DFT results

(100) Nb1 Rh8 surface [I4/mmm], d_slab = 8.1 Å
functional: r2SCAN
surface energy γ: 2.61 J m-2

(10-10) Fe1 Pt5 surface [P-62m], d_slab = 16.5 Å
functional: SevenNet-0 (machine-learned potential)
surface energy γ: 1.56 J m-2

(100) Ga1 In1 Sr1 Zn2 surface [Imm2], d_slab = 8.7 Å
functional: PBEsol
surface energy γ: 0.92 J m-2

CrB-type YGe [Cmcm], (110) surface, 11.8 Å film
functional: HSE06
remark: doubtful: it includes the strain energy of another functional's geometry
surface energy γ: 1.62 J m-2

(11-20) Al4 Co1 Ir1 Rh2 surface [R-3m], d_slab = 8.3 Å
functional: HSE06
remark: doubtful: it includes the strain energy of another functional's geometry
surface energy γ: 2.16 J m-2

TaNb3Mo [P-1], (010) surface, 10.3 Å film
functional: optB88-vdW
remark: doubtful: it includes the strain energy of another functional's geometry
surface energy γ: 2.58 J m-2

Zr5Ru [P4/mmm], (110) surface, 9.2 Å film
functional: LDA
remark: doubtful: it includes the strain energy of another functional's geometry
surface energy γ: 1.91 J m-2

(001) B2 Nb1 Ni1 surface [Pnma], d_slab = 4.1 Å
functional: r2SCAN+rVV10
surface energy γ: 3.33 J m-2

(10-10) Ba2 Cu1 Pt1 Zn6 surface [R-3m], d_slab = 7.6 Å
functional: HSE06
remark: doubtful: it includes the strain energy of another functional's geometry
surface energy γ: 0.76 J m-2

SrP2 [P21/c], (001) surface, 8.9 Å film
functional: sX-LDA
remark: doubtful: it includes the strain energy of another functional's geometry
surface energy γ: 0.80 J m-2

(001) Al1 O6 Ta2 surface [P4_2/mnm], d_slab = 17.9 Å
functional: PBEsol
surface energy γ: 1.69 J m-2

alpha-PbO2 [Pbcn], (010) surface, 5.9 Å film
functional: r2SCAN+rVV10
surface energy γ: 1.23 J m-2